## zinc-blende indium(III) antimonide (110) surface (F-43m, cubic), film 7.0 angstroms in thickness
PBE results
⟨d_NN⟩: 2.869 Å
distance between the top and bottom atomic planes of the slab: 5.236 Å
shortest interatomic distance: 2.856 Å

## CsCl-type SiCo (110) surface (Pm-3m, cubic), film 5.9 angstroms in thickness
PBE results
⟨d_NN⟩: 2.366 Å
distance between the top and bottom atomic planes of the slab: 4.112 Å
shortest interatomic distance: 2.313 Å

## monoclinic zinc tungstate (ZnWO4) (P2/c, monoclinic), (001)-oriented surface, film 10.0 angstroms in thickness
PBE results
⟨d_NN⟩: 1.837 Å
distance between the top and bottom atomic planes of the slab: 9.615 Å
shortest interatomic distance: 1.789 Å

## GaAlPSb (R3m), (11-20) surface, 4.1 Å film
PBE results
⟨d_NN⟩: 2.400 Å
distance between the top and bottom atomic planes of the slab: 3.013 Å
shortest interatomic distance: 2.310 Å

## CdSbO3, atomically thin sheet
PBEsol results
⟨d_NN⟩: 2.003 Å
separation of the outermost nuclei along the surface normal: 2.975 Å
unit cell dimension a: 5.570 Å
average distance from Sb to its 3 nearest neighbors: 1.914 Å

## orthorhombic VTiO4 (010) surface (Cmmm, orthorhombic), film 6.5 angstroms in thickness
PBEsol results
⟨d_NN⟩: 1.834 Å
distance between the top and bottom atomic planes of the slab: 5.848 Å
shortest interatomic distance: 1.765 Å

## orthorhombic lithium cuprate (Li2CuO2) (Immm, orthorhombic), (010)-oriented surface, film 3.7 angstroms in thickness
PBE results
⟨d_NN⟩: 1.881 Å
distance between the top and bottom atomic planes of the slab: 1.834 Å
shortest interatomic distance: 1.857 Å

## orthorhombic ordered NiGe0.5Si0.5 (010) surface (Pmc21, orthorhombic), film 16.9 angstroms in thickness
PBEsol results
⟨d_NN⟩: 2.285 Å
distance between the top and bottom atomic planes of the slab: 15.49 Å
shortest interatomic distance: 2.213 Å